Calculated properties

crystal	symmetry	theory	result
Pu2Br5	P21/m	r²SCAN+rVV10	6d orbital population per Pu atom (occupied states) 1.7; 5f orbital population per Pu atom (occupied states) 5.6; centroid of the occupied Pu 5f PDOS (E_F = 0) -0.92 eV; 4p orbital population per Br atom (occupied states) 5.2; centroid of the occupied Br 4p PDOS (E_F = 0) -4.44 eV
Ba6Te3Se2S	C2/m	r²SCAN+rVV10	electron band mass 0.41 m_e
Ba2CrSbO6	Fm-3m	GW (G0W0@r²SCAN)	calculated VBM–CBM gap 2.7 eV
Ti₄InSn	C2/m	r²SCAN	mean imaginary part of the interband dielectric function from 800 to 2500 nm 29